Simulation summary

compound  system  method  remark  maximum bond angle θ(Cl-Ir-O) [°]
gaseous IrOCl3⁻  doublet, anion of: trichlorooxoiridium  ωB97X-D3(BJ)  a ground state's spin is unsure  146
gaseous IrCl3(OH)⁺  singlet, cation of: trichloro(hydroxo)iridium  ωB97X-D3(BJ)  -  119